{"formula": "PdPtSi2S6", "sg": "Cm", "xc": "HSE06 hybrid DFT", "remark": "doubtful: it includes the strain energy of another functional's geometry", "ΔE_mix vs. C2/m PdSiS3 and C2/m PtSiS3 [meV/atom]": -0.884}
{"formula": "La2AgAu3Sn4", "sg": "P-4m2", "case": "neutral Au-on-La antisite, 30-atom cell", "xc": "r2SCAN meta-GGA", "average displacement of first-nearest-neighbor atoms away from the defect site [Å]": 0.024, "maximum host-atom displacement [Å]": 0.277}
{"formula": "Sc2RhGa8", "sg": "Cmmm", "case": "Va_Ga^{×} (site 3 of 3), calculated in a cell of 33 atoms", "xc": "r2SCAN meta-GGA", "average displacement of first-nearest-neighbor atoms away from the defect site [Å]": -0.041, "maximum host-atom displacement [Å]": 0.169}
{"formula": "Ta2NbMo5 (100) surface", "sg": "I4/mmm", "case": "6.7 Å thick film", "xc": "DFT (PBEsol)", "work function [eV]": 4.75}
{"formula": "Co3In2O8", "sg": "C2/m", "xc": "HSE06 hybrid DFT", "largest single-site spin moment (m_max) [Bohr magnetons]": 0.293}
{"formula": "ZrS2", "sg": "P21/m", "case": "(100) surface, 4.8 Å film", "xc": "optB88-vdW", "remark": "doubtful: it includes the strain energy of another functional's geometry", "surface energy [J/m^2]": 0.39}
{"formula": "VW3Cr4", "sg": "P4/mmm", "case": "(110) surface, 8.4 Å film", "xc": "r2SCAN meta-GGA", "surface energy [J/m^2]": 3.47}
{"formula": "RhPtNi2", "sg": "P4mm", "case": "(110) surface, 7.5 Å film", "xc": "DFT (PBEsol)", "remark": "doubtful", "net magnetization [μ_B/atom]": 0.54}
{"formula": "RbKAu2", "sg": "Amm2", "case": "(010) surface, 7.0 Å film", "xc": "r2SCAN meta-GGA", "⟨dNN⟩ [Å]": 3.054, "slab thickness between the outermost nuclei [Å]": 4.682, "shortest interatomic distance [Å]": 2.733}
{"formula": "HfV2WN2", "sg": "P4mm", "case": "(110) surface, 4.3 Å film", "xc": "DFT (PBEsol)", "surface energy [J/m^2]": 2.14}
{"formula": "Hf4ZnN2S", "sg": "P-6m2", "case": "Va_S^{×}, 32 atoms per supercell, pure elements as reference", "xc": "DFT (PBEsol)", "energy of formation [eV]": 3.82}
{"formula": "Cs2SnCl4Br2 (100) surface", "sg": "I4/mmm", "case": "7.5 Å thick film", "xc": "r2SCAN meta-GGA", "IP [eV]": 7.22}
{"formula": "AuGa5Te8", "sg": "P-42m", "case": "neutral Ga-on-Te antisite (next to 1 Au and 2 Ga), 28-atom cell", "xc": "DFT (PBEsol)", "average displacement of first-nearest-neighbor atoms away from the defect site [Å]": -0.025, "maximum host-atom displacement [Å]": 0.151}
{"formula": "K2NiF4-type Ba2SnO4", "case": "Ru_Sn, 1 out of 5", "xc": "r2SCAN+D3(BJ)", "substitution energy E_sub [eV]": 2.48}
{"formula": "Zr2PdGa (110) surface", "sg": "P4/mmm", "case": "10.7 Å thick film", "xc": "DFT-LDA", "remark": "doubtful: it includes the strain energy of another functional's geometry", "surface energy [J/m^2]": 1.82}
{"formula": "TlSbO3", "sg": "R-3", "case": "F substituting for O, 1 in 18", "xc": "BLYP", "total spin magnetic moment of the cell [Bohr magnetons]": 1, "largest single-site spin moment (m_max) [Bohr magnetons]": 0.278}
{"formula": "ordered Zn0.5Mg0.25Cd0.25S0.75Se0.25", "sg": "Pm", "xc": "DFT (PBEsol)", "formation energy per atom [eV/atom]": -0.86}
{"formula": "Ga3AlB3N7", "sg": "R3m", "case": "O_N (site 7 of 7), 3.57% O-doped", "xc": "DFT (PBEsol)", "remark": "doubtful", "total spin magnetic moment of the cell [Bohr magnetons]": 0.124, "largest single-site spin moment (m_max) [Bohr magnetons]": 0.004}
{"formula": "ordered Zr0.25Ti0.75NiGe", "sg": "P-43m", "xc": "MACE-MPA-0+D3(BJ) (machine-learned potential)", "GH [GPa]": 73.87, "Hill Young's modulus EH [GPa]": 191.1, "largest normal-mode wavenumber at the simulation cell's Brillouin-zone center [cm-1]": 291.7, "ΔE_mix vs. F-43m TiNiGe and F-43m ZrNiGe [meV/atom]": 6.977, "Poisson's ratio (Hill)": 0.293, "speed of sound (longitudinal, polycrystalline) [km s⁻¹]": 6.017}
{"formula": "Y3Pt2AgIn3", "sg": "P-62m", "xc": "DFT (PBEsol)", "compression modulus [GPa]": 101}
{"formula": "TiCoAl (100) surface", "sg": "I4mm", "case": "5.6 Å thick film", "xc": "DFT (PBEsol)", "surface energy [J/m^2]": 2.40}
{"formula": "ordered VNi5As0.5P0.5", "sg": "I4/mmm", "xc": "HSE12", "remark": "doubtful: it includes the strain energy of another functional's geometry", "ΔE_mix vs. P4/mmm VNi5As and P4/mmm VNi5P [meV/atom]": -1.289}
{"formula": "V3Cr5", "sg": "Cmmm", "case": "Va_Cr^{×} (site 1 of 3), 32-atom supercell, V-rich conditions", "xc": "HSE06 hybrid DFT", "remark": "doubtful: it includes the strain energy of another functional's geometry", "energy of formation [eV]": 4.32}
{"formula": "Hf3CSb", "sg": "Cmcm", "case": "B substituting for C, 1 in 6", "xc": "rMS-RPBEl", "remark": "doubtful: it includes the strain energy of another functional's geometry", "substitution energy E_sub [eV]": 0.69}